Sr3Ga3Si2GeH3 (R3) was studied in DFT-LDA, where its ΔEf equals -0.6 eV/atom.